Computed values

Compound & System & Method & Remark & Result \\
\hline
bare Si(100), with buckled dimers (p(2×2)) & Si atom (in H8NSi3; bonded to 3 H and N; Si-N 1.75 Å) of reacted trisilylamine (split into H8NSi3 (on Si) and H (on Si)), coverage 0.85 per nm² & r2SCAN ΔSCF on r2SCAN+rVV10 geometries & not checked against measurements; other products may be lower & Si 2p3/2 photoelectron binding-energy shift ΔE$_{b}$, taking Si bonded to 3 H and N in gaseous SiH$_{3}$(NSi$_{2}$H$_{6}$) as zero -0.49 eV; initial-state part of the Si 2p3/2 shift (relative to Si bonded to 3 H and N in gaseous SiH3(NSi2H6)) 0.90 eV; final-state (screening) part of the Si 2p3/2 shift (relative to Si bonded to 3 H and N in gaseous SiH3(NSi2H6)) -1.39 eV \\
bismuth-doped silicon (Fd-3m) with a substitutional dopant concentration of 7.7×10²⁰ cm⁻³ (1.56 at.%) & periodic charge-neutral doping, pristine r2SCAN lattice constants, SOC not included & LAK on r2SCAN geometries & the same calculation in HSE06 missed its lab check & Fermi level relative to the valence band maximum 1.275 eV \\